Computed values

When an O atom (bonded to 1 In, 1 Ga and 1 Zn; 2.75 Å from the defect) at an O vacancy holding one H (charge -1; as H on metal; the missing O was bonded to 2 In and 1 Zn; nearest metals In at 2.1 Å, In at 2.1 Å, Zn at 2.2 Å, Zn at 2.7 Å and Zn at 3.6 Å) in reduced-density amorphous InGaZnO4 (ρ = 4.75 g cm⁻³) is calculated with HSE06 on r2SCAN geometries (remark: such values missed their lab check; a learned potential made the glass; metals trap two of the electrons, and in HSE06 such forms are almost never as stable as charge +1), the ¹⁷O quadrupolar coupling constant C_Q is -5.61 MHz.